Calculated properties

[DFT (r2SCAN)] tetragonal LiTiSi (space group P4/nmm, no. 129): formation enthalpy = -0.45 eV atom⁻¹